PBEsol on HSE06 geometries gives a beryllium dopant on a zirconium site in m-zirconium oxide (charge -1, spin 1/2, about C1 symmetry, nucleus: Zr with 7 O at 2.04 to 2.27 Å, 2.27 Å from the atom with the most spin) (remark: this charge is never the stable one; the isotropic part is numerically unsure by about 3 MHz; the isotropic part lacks core polarization) an isotropic component of the ⁹¹Zr hyperfine tensor of 5.35 MHz.

r²SCAN on HSE06 geometries predicts that a defect pair of hydrogen at an interstitial site and an yttrium dopant on a zirconium site in HfZrO4 (hafnium zirconate) in Pc, no. 7 (polar orthorhombic phase, Hf and Zr in alternate (001) planes, charge +1, spin 1/2, about C1 symmetry, nucleus: Zr with 7 O at 2.07 to 2.20 Å and 1 H at 2.43 Å, 3.2 Å from the atom with the most spin) (remark: a lower, rearranged state exists; the isotropic part is numerically unsure by about 3 MHz; the isotropic part lacks core polarization; in a test radical the isotropic part was over 25% off the all-electron value) has an isotropic component of the ⁹¹Zr hyperfine tensor of 2.48 MHz.

r²SCAN on HSE06 geometries gives a defect pair of a zirconium dopant on a hafnium site and a nitrogen dopant on an oxygen site in monoclinic hafnium dioxide in P21/c, no. 14 (charge +2, spin 1/2, on the O site with 3 Hf at a mean 2.08 Å, about C1 symmetry, nucleus: Zr with 6 O at 2.04 to 2.28 Å and 1 N at 2.15 Å, part of the defect, 2.15 Å from the atom with the most spin) (remark: the isotropic part is numerically unsure by about 3 MHz; the isotropic part lacks core polarization; in a test radical the isotropic part was over 25% off the all-electron value) an isotropic component of the ⁹¹Zr hyperfine tensor of 4.69 MHz.

PBEsol on HSE06 geometries predicts that a zirconium vacancy in zircon-type ZrSiO4 (charge -1, spin 1/2, about C1 symmetry, nucleus: Zr with 8 O at 2.11 to 2.29 Å, 4.22 Å from the atom with the most spin) (remark: this charge is never the stable one; the state is in doubt; the isotropic part is numerically unsure by about 3 MHz; the isotropic part lacks core polarization) has an isotropic component of the ⁹¹Zr hyperfine tensor of 0.87 MHz.

r²SCAN on HSE06 geometries gives a defect pair of a zirconium dopant on an aluminum site and a magnesium dopant on an aluminum site in corundum (aluminium oxide) (charge -1, spin 1/2, about C1 symmetry, nucleus: Zr with 6 O at 1.97 to 2.21 Å, part of the defect and with the most spin) (remark: hardly checked against measurements for such a metal; much of the isotropic part may be the PAW potential's error; the isotropic part is numerically unsure by about 3 MHz; the orbital term is left out, and may be large; the isotropic part lacks core polarization; in a test radical the isotropic part was over 25% off the all-electron value) an isotropic component of the ⁹¹Zr hyperfine tensor of 143 MHz.

DD-PBE0 on HSE06 geometries predicts that a defect pair of a zirconium dopant on a silicon site and a sulfur dopant on an oxygen site in quartz (silicon dioxide) in P3221, no. 154 (charge +1, spin 1/2, about C1 symmetry, nucleus: Zr with 5 O at 1.90 to 2.57 Å and 1 S at 2.75 Å, part of the defect, 2.75 Å from the atom with the most spin) (remark: the isotropic part is numerically unsure by about 3 MHz; the isotropic part lacks core polarization) has an isotropic component of the ⁹¹Zr hyperfine tensor of 11.5 MHz.

hybrid DFT (HSE06) gives Al on La's site next to Zr on La's site in hexagonal La2O3 in P-3m1 (charge 0, spin 1/2, about Cs symmetry, nucleus: Zr with 5 O at 2.05 to 2.34 Å and 1 Al at 3.12 Å, part of the defect and with the most spin) (remark: hardly checked against measurements for such a metal; this charge is never the stable one; much of the isotropic part may be the PAW potential's error; the isotropic part is numerically unsure by about 3 MHz; the orbital term is left out, and may be large; the isotropic part lacks core polarization) an isotropic component of the ⁹¹Zr hyperfine tensor of -151 MHz.